Simulation summary

GGA-PBEsol predicts that selenium on the sulfur site (SeS) in Sr2SnO2S2 (space group C2/m) (1/8 substitution) has a substitution energy E_sub of 0.3 eV. r²SCAN+D3(BJ)-ATM+SOC gives As substituting for Nb in cubic perovskite BaNbO3 (space group Pm-3m) (1 in 7) (remark: doubtful: it includes the strain energy of another functional's geometry) a substitution energy E_sub of 5.0 eV. r²SCAN gives Si substituting for Al (site 1 of 3) in Ag4Al3 (space group I4mm) (1 in 15) a substitution energy E_sub of 0.7 eV. GGA-PBEsol gives S substituting for N in CrMo2CN2 (space group P-6m2) (1 in 8) a substitution energy E_sub of 1.3 eV.